First-principles data

1. α-quartz silicon dioxide (No. 154), defect pair of a tin substitutional on silicon and a sulfur substitutional on oxygen, total magnetic moment 1 μB for q = +1 and 0 μB for q = 0: DD-r2SCAN mass-weighted displacement ΔQ between the charge states (+1/0) 4.91 amu^½ Å, largest displacement of an atom between the charge states (+1/0) 0.35 Å
2. amorphous In-Ga oxide (In:Ga = 1:2), O atom (bonded to 1 In and 2 Ga; to 2 In and 1 Ga without the defect; 1.63 Å from the defect) at an O vacancy with one H 3.4 Å away (charge +1; as H on metal; the missing O was bonded to 1 In and 3 Ga; the metals nearest to the vacant site are Ga at 1.8 Å, Ga at 2.0 Å, Ga at 2.2 Å, In at 2.7 Å and Ga at 3.3 Å): r²SCAN (remark: not checked against measurements; a learned potential made the glass; without the cell's charged background, about 0.2 eV higher per unit of positive charge; with the core hole its sign may differ) initial-state O 1s binding-energy shift (relative to its element's mean in the defect-free film) -0.09 eV, initial-state O 1s binding-energy shift (relative to the same atom without the defect) 0.36 eV
3. hydroxylated wurtzite ZnO(0001), with 5.6 bridging OH per nm², surface Zn atom (bonded to 4 O; 1.2 Å below the adsorbate-free surface's top heavy atom) beside intact adsorbed iPrOH, coverage 0.92 per nm²: PBEsol ΔSCF on r2SCAN+rVV10 geometries (remark: the slab has an unscreened polarization field; the slab's own field lowers the top's lines by roughly 0.2 eV against the substrate's; at best metastable, as a reacted form is lower; a bond of the surface opens) core-level Zn 2p3/2 binding-energy shift (relative to the substrate's own line) 0.10 eV
4. gas-phase dissociative electron attachment e⁻ + AsH(NEtMe)2 → AsH(NEtMe) + NEtMe⁻: CCSD(T)//ωB97X-D3(BJ) (remark: not checked against measurements) thermochemical threshold energy at 0 K 1.74 eV
5. pristine In0.5Ga0.5As(110), surface Ga atom (bonded to 3 As, and to N of the adsorbate; 0.6 Å below the adsorbate-free surface's top heavy atom) beside intact adsorbed N2H4, at a coverage of 0.69/nm²: r2SCAN ΔSCF on r2SCAN+rVV10 geometries (remark: its lab check passed, but had no case like this; the alloy is an ordered stand-in; its calibration, in a metal, may not carry over) core-level Ga 2p3/2 binding energy (from the vacuum level of the adsorbate-free surface, calibrated to one measured line) 1121.76 eV
6. bare Pd(111) following bromine adsorption, 5.1 × 10¹⁴ cm⁻² Br added, reaction HBr(g) → Br(surface) + 1/2 H2(g), surface area of 0.79 nm² per cell: RPBE//r2SCAN+rVV10 (remark: r2SCAN+rVV10 missed its lab check; its electronic state is in doubt; r2SCAN+rVV10's magnetism here may be an artefact) mean reaction energy (from zero up to this coverage) -0.74 eV
7. reaction Rh(C2H4)2(acac)* → Rh(C2H4)(acac)* + C2H4* on Rh(211) precovered with 4.5 Si per nm², 1.78 nm² cell, acac: acetylacetonate: harmonic transition-state theory on rev-vdW-DF2 (remark: this method missed its lab check on clean surfaces' barriers; may be too fast, as any rise to the separated fragments isn't counted) log10 of the forward rate constant in s⁻¹ (200 °C) 5.4, log10 of the forward rate constant in s⁻¹ (300 °C) 6.8, log10 of the forward rate constant in s⁻¹ (400 °C) 7.7, log10 of the reaction probability per collision from the gas (300 °C) 0.0
8. pristine MgO(100) surface, reaction MgCl2(THF)2* + 2 H* (on O) → Mg vacancy holding 2 H + MgCl2(THF)2(g) at a top Mg atom (originally bonded to 5 O), surface area of 1.41 nm² per cell: r2SCAN+rVV10 (remark: not checked against measurements; a state may be metastable) desorption energy of the etch product 2.45 eV
9. m-hafnia, defect pair of a tin substitutional on hafnium and a calcium substitutional on hafnium, charge -1, spin 1/2, about C1 symmetry, nucleus: O with 1 Sn at 2.00 Å, 1 Hf at 2.09 Å, 1 O at 2.16 Å and 1 Ca at 2.44 Å, with the most spin: DD-PBE0 on HSE06 geometries (remark: this charge is never the stable one; the sign means little, as η is near 1) quadrupole coupling eQVzz/h of ¹⁷O 7.48 MHz
10. CuAl2 (copper dialuminide) (No. 140), osmium substitutional on aluminum: r²SCAN Bader charge of Os -2.27 e, magnetic moment of Os 0 μB, relaxation volume -5.4 Å³, shortest Os-Al distance 2.47 Å, shortest Os-Cu distance 2.72 Å
11. AlN (aluminum nitride), chromium substitutional on aluminum, charge state +2, total spin 1/2, point group approx. Cs: HSE06 net spin on all the Al atoms 0.04 electrons, net spin on all the Cr atoms 1.09 electrons, net spin on all the N atoms -0.12 electrons
12. amorphous InGaO_x (In/Ga = 1/1), Ga atom (bonded to 4 O at 1.81 to 1.86 Å), defect-free quenched configuration #8: LAK on r2SCAN geometries (remark: such values missed their lab check; a learned potential made the glass) quadrupole coupling C_Q of ⁷¹Ga 16.4 MHz